{"compound": "ordered Hf₀.₂₅Zr₀.₇₅WAg", "space_group": "No. 107", "method": "HSE06", "density of states N(E) averaged over approximately EF ± 0.4 eV [states/eV per atom]": 0.399}
{"compound": "CaAuZn₃", "space_group": "No. 63", "system": "(110) slab, 20.5 Å thin film", "method": "r2SCAN", "density of states N(E) averaged over approximately EF ± 0.2 eV [states/eV per atom]": 0.446}
{"compound": "Pt₅Ag₄", "space_group": "No. 139", "method": "PBEsol", "density of states N(E) averaged over approximately EF ± 0.4 eV [states/eV per atom]": 0.776}
{"compound": "Ca4Pt2Pd", "space_group": "R-3m", "method": "r2SCAN", "formation enthalpy [eV atom⁻¹]": -0.84}
{"compound": "ordered InP₀.₂₅As₀.₇₅", "space_group": "No. 166", "method": "PBEsol", "lowest ω_opt(Γ) (< 0 if imaginary) [cm⁻¹]": 54.30}
{"compound": "In₂STe₂", "space_group": "No. 43", "system": "neutral Ne interstitial defect (Neᵢ), 30-atom supercell, referenced to the pure elements", "method": "r2SCAN", "defect formation energy [eV]": 0.04}
{"compound": "PbCd3SSe3", "space_group": "Pmm2", "system": "neutral Pb-on-S antisite, 32-atom cell", "method": "DD-r²SCANH", "calculated largest energy gap near the Fermi level [eV]": 1.575, "calculated E_gap (HOMO-LUMO) [eV]": 1.575}
{"compound": "Na₂LiCoH₆", "space_group": "No. 225", "method": "r2SCAN", "conduction-band effective mass [m0]": 0.93}
{"compound": "Zr2TiN", "space_group": "P63/mmc", "system": "(11-20) surface, 7.9 Å film", "method": "r²SCAN+D3(BJ)-ATM+SOC", "density of states N(E) averaged over approximately EF ± 0.2 eV [states/eV per atom]": 0.880}
{"compound": "Sn₅Ge₃Si₄", "space_group": "No. 1", "system": "neutral Ge vacancy (V_Ge) (next to 2 Si and 2 Sn), 24-atom supercell, referenced to the pure elements", "method": "HSE06", "remark": "doubtful: it includes the strain energy of another functional's geometry", "defect formation energy [eV]": 1.60}
{"compound": "Pt₃Se₄", "space_group": "No. 141", "method": "PBEsol", "lattice constant a [angstrom]": 7.392, "unit-cell parameter c [angstrom]": 10.49}
{"compound": "alpha-B", "space_group": "R-3m", "system": "(10-11) surface, 12.0 Å film", "method": "PBEsol", "surface energy σ [J m-2]": 2.57}
{"compound": "NaReF₆", "space_group": "No. 225", "system": "(001) slab, 8.4 Å thin film", "method": "r2SCAN", "vacuum work function [eV]": 6.28}
{"compound": "Sc₃Si", "space_group": "No. 62", "system": "(110) slab, 8.2 Å thin film", "method": "r2SCAN", "vacuum work function [eV]": 3.29}
{"compound": "HfNb₃CN₂", "space_group": "No. 44", "system": "(010) slab, 11.1 Å thin film", "method": "HSE06", "remark": "doubtful: it includes the strain energy of another functional's geometry", "surface energy σ [J m-2]": 1.76}
{"compound": "La₄RuAu", "space_group": "No. 15", "method": "PET-OMAD-S (machine-learned potential)", "compression modulus [GPa]": 40}